| compound | system | theory | remark | result |
|---|---|---|---|---|
| amorphous In-Zn oxide (In:Zn = 2:1) | O atom (bonded to 3 In and 1 Zn at 2.04 to 2.36 Å), defect-free, quenched sample 8 | r2SCAN with semicore states | such values missed their lab check; a learned potential made the glass | quadrupole coupling C_Q of ¹⁷O 3.09 MHz |
| m-HfO2 | W(Hf)–H(i) center, M_tot = 0 μ_B at q = +3, M_tot = 1 μ_B at q = +2 | hybrid DFT (HSE06) | the pair isn't bound at some charges; such energies were too low in their lab check | vertical emission energy if radiative (electron capture at charge +3) 2.16 eV; vertical photoionization energy (electron release from charge +2) 4.00 eV |
| amorphous oxide with a metal composition of In:Ga:Zn = 1:4:1 | H atom (of a hydroxyl; nearest O at 1.008 and 1.56 Å; its O has Ga at 1.83 Å (which has 4 O), Zn at 2.01 Å (5 O)) at interstitial H (charge +1; as a hydroxyl; nearest metals Ga at 2.3 Å, Ga at 2.4 Å, Zn at 2.5 Å, Zn at 2.6 Å and Ga at 3.1 Å) | LAK on r2SCAN geometries | such values missed their lab check, which had only other elements; a learned potential made the glass | quadrupole coupling C_Q of ²H 0.165 MHz; field-gradient asymmetry η 0.19 |
| beta-Ga2O3 | C(O)–Hf(Ga) center, lowest-energy structure taken separately for each charge | DFT (r2SCAN) | the pair may not be bound; not checked against measurements | relaxation volume (charge +1, Fermi level at the valence band top) 11.5 Å³; relaxation volume (charge +1, Fermi level at the conduction band bottom) 18.7 Å³; slope of the formation energy with tensile biaxial strain in the (001) plane (charge +1, Fermi level at the valence band top) -358 meV/%; slope of the formation energy with tensile strain under uniaxial stress along [100] (charge +1, Fermi level at the valence band top) -132 meV/% |
| amorphous In-Ga oxide (In:Ga = 2:1) | H atom (neighbours In at 1.83 Å (which has 4 O); nearest O at 2.41 and 2.62 Å; H at 1.44 Å) at two interstitial H from a split H2 (charge 0; as one H on metal and a hydroxyl; the metals nearest to either H are In at 1.8 Å, Ga at 2.6 Å, In at 2.7 Å, In at 2.7 Å and In at 2.8 Å) | DFT (r2SCAN) | such values missed their lab check, which had only other elements; a learned potential made the glass | quadrupole coupling C_Q of ²H 0.041 MHz; field-gradient asymmetry η 0.33 |
| loss of one H atom from adsorbed CH3CH2I to the Ru(0001) surface, leaving CH3CHI* and H*, at a fluorine precoverage of 11.8 atoms per nm² | 1.02 nm² of surface per periodic cell | optB88-vdW//rev-vdW-DF2 | the same calculation in rev-vdW-DF2 missed its lab check on clean surfaces' barriers; the barrier may be far too high, as the path may not begin at the reactant's lowest pose; the clean surface's value is doubtful | energy of the transition state less that on the clean surface, both relative to the gas 1.64 eV |
| amorphous In-Ga oxide (In:Ga = 3:1) | O atom (bonded to 4 In; 3.66 Å from the defect) at interstitial H (charge -1; as a hydroxyl; nearest metals In at 2.5 Å, In at 2.6 Å, In at 2.8 Å, In at 3.0 Å and In at 3.3 Å) | DFT (r2SCAN) | not checked against measurements; a learned potential made the glass; it may ionize in a larger cell; metals trap two of the electrons, and in HSE06 such forms are almost never as stable as charge +1; without the cell's charged background, about 0.2 eV higher per unit of positive charge; with the core hole its sign may differ | initial-state O 1s binding-energy shift (relative to its element's mean in the defect-free film) -0.06 eV; initial-state O 1s binding-energy shift (relative to the same atom without the defect) -0.56 eV |
| perovskite BaZrO3 with 1 Zn for Zr and 2 La for Ba in 8 formula units | lowest arrangement found, stress-free, space group P1, pseudocubic axes a ≤ b ≤ c | DFT (LDA) | the same calculation in r2SCAN+rVV10 missed its lab check; the cell is polar, so this may be a frozen ferroelectric's response | soft-mode frequency along a 203 cm-1; soft-mode frequency along b 196 cm-1; soft-mode frequency along c 212 cm-1; soft-mode share of the ionic permittivity along a 0.12; soft-mode share of the ionic permittivity along b 0.13; soft-mode share of the ionic permittivity along c 0.09 |